DFT results

rev-vdW-DF2 run on sodium adatom on a free-standing trigonal-prismatic (2H) MoSe2 monolayer finished: ground-state charge for electron chemical potential at midgap = 1 e
r²SCAN run on amorphous In-Zn mixed oxide with a molar In-to-Zn ratio of 2:1, In atom (bonded to 5 O; 2.73 Å from the defect) at interstitial H (charge -1; as a hydroxyl; nearest metals In at 2.6 Å, Zn at 2.7 Å, In at 2.7 Å, In at 2.7 Å and Zn at 2.8 Å) (remark: not checked against measurements; a learned potential made the glass; it may ionize in a larger cell; metals trap two of the electrons, and in HSE06 such forms are almost never as stable as charge +1; without the cell's charged background, about 0.2 eV higher per unit of positive charge; with the core hole its sign may differ) finished: In 1s binding energy shift in the initial-state approximation, relative to the In mean in the pristine film = -0.21 eV, initial-state In 1s core-level shift (CLS) from the same atom's binding energy in the pristine structure = 0.03 eV
TASK on r2SCAN+rVV10 geometries run on tetragonal BaTiO3(001) thin film (space group P4mm) with platinum (001) top and bottom electrodes shorted together, 13 cation planes thick, ending in TiO2, fcc Pt strained to fit the film, abrupt single-domain model (remark: the same calculation in HSE06 missed its lab check; carriers spilled into the film in r2SCAN+rVV10, so barriers and fields reflect a pinned band edge, not the interface) finished: electron barrier height for polarization directed away from the interface = 0.34 eV, Φ_n (P pointing toward the interface) = -0.30 eV, hole injection barrier at the electrode from which the polarization points away = 2.26 eV, hole Schottky barrier height with polarization pointing toward the interface = 2.90 eV
CCSD(T)//PBE0-D3(BJ) run on gas-phase reaction Te(NEt2)2 → Te(NHEt)(NEt2) + C2H4 (remark: not checked against measurements) finished: 298 K reaction enthalpy = 74.8 kJ mol⁻¹
HSE run on alpha-quartz silicon dioxide [#154], nearest-neighbor F_O–Va_O pair, in its lowest form at each charge (remark: not checked against measurements) finished: relaxation volume in charge state +1 with the Fermi level at the valence band maximum = -16.5 Å^3, relaxation volume in charge state +1 with the Fermi level at the conduction band minimum = 0.3 Å^3, formation energy shift per percent of tensile biaxial (001) strain, q = +1, at E_F = E_V = 66 meV/%, strain derivative of the defect formation energy for uniaxial stress along [100] (tensile strain positive), charge state +1, E_F at the VBM, minimum over defect orientations = 4 meV/%, formation energy change per unit tensile strain under [100] uniaxial stress, highest value over orientations, q = +1, E_F at the valence band maximum = 70 meV/%
HSE run on t-phase (P42/nmc) ZrO2 with La and Al dopants on 6.25% and 6.25% of the cation sites and compensating vacancies on 3.12% of the O sublattice, stress-free, one quasi-random Zr28La2Al2O62 cell (remark: not checked against measurements; the tetragonal cell is distorted, and is tetragonal only on average) finished: calculated energy gap (counting any defect levels) = 5.42 eV
scalar-relativistic r2SCAN run on S + Pd system (two neutral atoms in free space), lowest electronic state found, classical scattering by the repulsive part of the potential, S striking Pd at rest, by laboratory energy (remark: not checked against measurements) finished: nuclear stopping cross-section ε_n at an incident energy of 130 eV = 169 eV Å², nuclear stopping cross-section ε_n at an incident energy of 390 eV = 323 eV Å², nuclear stopping cross-section ε_n at an incident energy of 1301 eV = 569 eV Å², nuclear stopping cross-section ε_n at an incident energy of 3904 eV = 828 eV Å²
transition-state theory on optB88-vdW//r2SCAN+rVV10 (no better than guessing on published processes) run on bare W(110) against amorphous Si3N4 having 4.3 NH2 and 4.3 NH sites per nm², initial uptake of AlCl3 after the inhibitor (dimethylamino)trimethylsilane (100 Pa; a layer with a one-molecule gap in each cell wherever it stays), precursor at 10 Pa (remark: r2SCAN+rVV10 missed its lab check on sticking probabilities; first steps on ideal surfaces, not a film's selectivity; one patch of a glass that a learned potential made; the slab has a lower form; this approach missed its lab check on selectivity; uptake on Si3N4 may be too high; uptake on W(110) may be too high) finished: log10 of the uptake rate ratio of W(110) to Si3N4 at 150 °C = 0.0, log10 of the uptake rate ratio of W(110) to Si3N4 at 250 °C = 0.0, log10 of the uptake rate ratio of W(110) to Si3N4 at 350 °C = 0.0
GGA-PBEsol run on wurtzite aluminium nitride, Ge_Al center, charge -1 finished: on-site force constant of Ge along the softest direction = 11.2 eV/Å², middle eigenvalue of the on-site force-constant matrix of Ge = 11.2 eV/Å², maximum principal value of the onsite force-constant tensor Φ_ii of the germanium atom = 14.8 eV/Å²
rev-vdW-DF2 run on CH3CH(CH2)OH adsorbed on the Ru (0001) facet (remark: this method missed its lab check) finished: energy of formation from CH4(g), H2O(g) and H2(g) = 1.60 eV
RPBE run on AuAl [#11], Al_Au–V_Au defect complex, cell with β = 92° (remark: not checked against measurements) finished: complex binding energy for Au vacancy and Al on Au's site (> 0 is attractive) = 0.13 eV
ωB97M(2)//PBE0-D3(BJ) run on gas-phase reaction InH2(NMe2) → InH(NMe2) + H (remark: not checked against measurements) finished: bond dissociation enthalpy at 298 K = 303.4 kJ mol⁻¹